Computed values

Crystal  Symmetry  Case  Method  Result
tetragonal Cu4Si  I4/m  (121) slab  the study of adsorption in BEEF-vdW (on RPBE's structures)  BEEF-vdW ensemble spread in ΔE_ads(OH) 0.33 eV; BEEF-vdW ensemble uncertainty in the Cl adsorption energy 0.15 eV; BEEF-vdW ensemble uncertainty in the adsorption energy difference between Cl and OH 0.33 eV
hexagonal Pt4Ag3Au5  P-62m  (0001) slab, slab: large  the study of adsorption in BEEF-vdW (on RPBE's structures)  BEEF-vdW ensemble spread in ΔE_ads(OH) 0.18 eV; BEEF-vdW ensemble spread in ΔE_ads(OOH) 0.32 eV; BEEF-vdW ensemble standard deviation of E_ads(OH) − E_ads(OOH) 0.16 eV
cubic Cd6InO8  Fm-3m  (100) slab, slab: large  the study of adsorption in BEEF-vdW (on RPBE's structures)  BEEF-vdW ensemble spread in ΔE_ads(OH) 0.17 eV; BEEF-vdW ensemble spread in ΔE_ads(OOH) 0.24 eV; BEEF-vdW ensemble standard deviation of E_ads(OH) − E_ads(OOH) 0.18 eV